[PET-MAD-S 1.6 (machine-learned potential)] In5GaP2Sb4 (space group Cm, #8): bulk modulus = 49 GPa
[r2SCAN meta-GGA] Ca3AlO (space group Pm-3m, #221): bulk modulus = 55 GPa
[SevenNet-l3i5 (machine-learned potential)] PdRh3Ni (space group Cm, #8): bulk modulus = 239 GPa
[PET-OMat-S+D3(BJ) (machine-learned potential)] Mg2Cd2Zn4Te5Se3 (space group Pm, #6): bulk modulus = 46 GPa
[MACE-MPA-0 (machine-learned potential)] Ba4TeI4 (space group C2/m, #12): bulk modulus = 11 GPa
[r2SCAN meta-GGA] Rb2MgSnTe4 (space group I-42m, #121): bulk modulus = 17 GPa
[MACE-MPA-0 (machine-learned potential)] Ti2Ni2Zn3 (space group R-3m, #166): bulk modulus = 114 GPa
[SevenNet-l3i5 (machine-learned potential)] Ta2RuCo2Ni3 (space group Amm2, #38): bulk modulus = 225 GPa